Simulation summary

We ran DFT (PBE) on the (11-20) wurtzite boron nitride surface (11.5 Å film) and found that its CBM depth below vacuum is 2.70 eV. Experimentally, BN (cubic, F-43m) has an electron affinity of -0.3 eV.